First-principles data

CeMnO₃ (Pnma) was studied in r2SCAN+U (remark: the magnetic order is undecided), where its magnetic moment equals 1.00 μ_B/atom.
Within r2SCAN+rVV10, ZrAs2O5 (C2/m) is found to have a magnetic moment of 0.00 μ_B/atom.
Within r2SCAN, Mn4Ir3Al (P4/mmm) is found to have a magnetic moment of 0.04 μ_B/atom.
Within r2SCAN, In₂N (P4₂/nmc) is found to have a magnetic moment of 0.00 μ_B/atom.
TcPd₅ (C2/m) was studied in r2SCAN, where its magnetic moment equals 0.00 μ_B/atom.
TaNb₄Fe₄Ge₄ (I4/m) was studied in r2SCAN (remark: the magnetic order is undecided), where its magnetic moment equals 0.83 μ_B/atom.
Within r2SCAN+U, YPtCrO₅ (P1̄) (remark: the magnetic order is undecided) is found to have a magnetic moment of 0.09 μ_B/atom.
BeCr₂O₄ (Fd3̄m) was studied in r2SCAN, where its magnetic moment equals 0.00 μ_B/atom.
Within r2SCAN, Fe₃Co₃Rh₂ (Cm) is found to have a magnetic moment of 2.10 μ_B/atom.
VRhGe (Pnma) was studied in r2SCAN, where its magnetic moment equals 0.00 μ_B/atom.
Within r2SCAN+rVV10, FeBSe₃ (P1̄) is found to have a magnetic moment of 0.00 μ_B/atom.
Within r2SCAN, V₃CrRu₆Zn₂ (P3̄m1) is found to have a magnetic moment of 0.00 μ_B/atom.
Cu₂CdSiSeS₃ (Cm) was studied in r2SCAN, where its magnetic moment equals 0.00 μ_B/atom.
Within r2SCAN+U, MnSnO4 (I41md) is found to have a magnetic moment of 0.00 μ_B/atom.
BiScO₂ (Pmmn) was studied in r2SCAN+rVV10, where its magnetic moment equals 0.00 μ_B/atom.
Cu₅InTe₄ (Cm) was studied in r2SCAN+rVV10, where its magnetic moment equals 0.00 μ_B/atom.
Within r2SCAN, Ag₃Sn₂Ge₃P₆ (I4̄3m) is found to have a magnetic moment of 0.00 μ_B/atom.
In₂S₃ (P6₁) was studied in r2SCAN+rVV10, where its magnetic moment equals 0.00 μ_B/atom.
Cs₃Fe₃(BO₃)₄ (P4̄3m) was studied in r2SCAN+U (remark: the magnetic order is undecided), where its magnetic moment equals 0.23 μ_B/atom.
VMnH₄ (P4/mmm) was studied in r2SCAN, where its magnetic moment equals 0.00 μ_B/atom.
SnMo₂O₅ (Pmmm) was studied in r2SCAN+rVV10, where its magnetic moment equals 0.00 μ_B/atom.
NbCrMnAl5 (I4mm) was studied in r2SCAN, where its magnetic moment equals 0.00 μ_B/atom.
Within r2SCAN+rVV10, Y2TiO5(O2) (P21/m) (remark: the magnetic order is undecided) is found to have a magnetic moment of 0.10 μ_B/atom.
Within r2SCAN, Fe3Ti2N3 (I4/mmm) is found to have a magnetic moment of 1.02 μ_B/atom.